{"formula": "amorphous InGaZnO4 (cooled at 270 K/ps)", "case": "Zn atom (neighbours O at 1.86, 2.02, 2.11 and 2.18 Å; H at 1.68 Å; nearest metal Zn at 2.71 Å; 1.68 Å from the defect) at interstitial H (charge 0; as H on metal; nearest metals Zn at 1.7 Å, Zn at 1.7 Å, Zn at 2.6 Å, Zn at 2.7 Å and Zn at 3.0 Å)", "xc": "LAK on r²SCAN geometries", "remark": "a learned potential made the glass; the isotropic part lacks core polarization; this form is never the stable one in HSE06", "a_iso(⁶⁷Zn) [MHz]": -1.0, "⁶⁷Zn hyperfine principal value (smallest in magnitude) [MHz]": -0.2, "intermediate-magnitude ⁶⁷Zn A-tensor principal component [MHz]": 15.3, "largest-magnitude principal value of the ⁶⁷Zn hyperfine tensor [MHz]": -18.0}